First-principles data

crystal	symmetry	system	method	remark	lowest optical phonon at the zone centre (negative if imaginary) [cm⁻¹]
orthorhombic HfO4Sn	Cmmm	in the SnGeO4 lattice	LDA	-	-167.4
tetragonal CsO2	I4/mmm	at 4 GPa	PBEsol	-	177.7
Ga3AlAs4	P3m1	-	MACE-MPA-0 (machine-learned potential)	-	49.14
trigonal ordered HgS0.5Te0.5	P3m1	biaxially strained by +0.5% in the (0001) plane	PBEsol	-	16.98
hcp Ag	P63/mmc	-2.4% biaxial strain in the (0001) plane	EAM (force field)	-	73.44
rhombohedral CdHg4Sr2Tl	R-3m	-	PET-OMAD-S (machine-learned potential)	-	27.61
trigonal AlGa2In3N6	P3m1	-	GFN1-xTB (tight binding)	-	39.27
B11 AgZr	P4/nmm	-	EAM (force field)	doubtful: it relaxed to a cell whose proportions differ from the given one's by over 8%	116.5